DFT results

Compound, Space group, System, Functional, Remark, Result
Ca2TiO4, Fddd, holes, HSE06 + SOC, -, thermopower at 900 K for a doping level of 1e+18 cm⁻³ 824 uV/K; thermopower at 900 K for a doping level of 1e+19 cm⁻³ 625 uV/K; thermopower at 900 K for a doping level of 1e+20 cm⁻³ 427 uV/K; thermopower at 900 K for a doping level of 1e+21 cm⁻³ 229 uV/K
Cs2PdI2Cl4, I4/mmm, holes, r²SCAN + SOC, "The undoped crystal's own electrons and holes change the coefficient by 10 μV/K or more up to 10¹⁸ per cm³ at 600 K and up to 10¹⁹ at 900 K, and the second set's often at heavier doping and lower temperature too. Those values, of which some even have their sign reversed, hang on the gap, and on giving electrons and holes the same relaxation time. r2SCAN usually makes a gap too narrow. HSE06 gives these bands a gap of 1.30 eV", thermopower at 900 K for a doping level of 1e+18 cm⁻³ -398 uV/K; thermopower at 900 K for a doping level of 1e+19 cm⁻³ 46 uV/K; thermopower at 900 K for a doping level of 1e+20 cm⁻³ 339 uV/K; thermopower at 900 K for a doping level of 1e+21 cm⁻³ 171 uV/K
Sm4O4Se3, No. 38, electron carriers, HSE06 hybrid DFT, -, thermopower at 900 K for a doping level of 1e+18 cm⁻³ -632 uV/K; thermopower at 900 K for a doping level of 1e+19 cm⁻³ -434 uV/K; thermopower at 900 K for a doping level of 1e+20 cm⁻³ -244 uV/K; thermopower at 900 K for a doping level of 1e+21 cm⁻³ -83 uV/K
MgAlO(PO4), No. 14, electron carriers, r²SCAN + SOC, -, thermopower at 900 K for a doping level of 1e+18 cm⁻³ -545 uV/K; thermopower at 900 K for a doping level of 1e+19 cm⁻³ -348 uV/K; thermopower at 900 K for a doping level of 1e+20 cm⁻³ -165 uV/K